Calculated properties

Q: What does r2SCAN give for InZn8Ni4 (I4/mmm)?
A: The reflectance (450 nm) is 53 %, the reflectance (550 nm) is 54 %, the reflectance (633 nm) is 54 % and the reflectance (650 nm) is 54 %.

Q: What does r²SCAN+rVV10 give for PaHg2F7 (Cc)?
A: The mean Bader charge (Hg) is 0.79 e, the mean Bader charge (Pa) is 3.32 e and the mean Bader charge (F) is -0.70 e.